DFT results

harmonic transition-state theory on RPBE//rev-vdW-DF2 run on scission of surface-bound Hf(NH2)(HI)I2 into surface-bound Hf(NH2)I2 and HI on the Hf/N termination of HfN(100) (remark: the program warned about an electronic state; freeing the products takes more than this barrier; a reactant or product has no intact minimum) finished: log10 of the forward rate constant in s⁻¹ (200 °C) = 9.9, log10 of the forward rate constant in s⁻¹ (300 °C) = 10.3, log10 of the forward rate constant in s⁻¹ (400 °C) = 10.6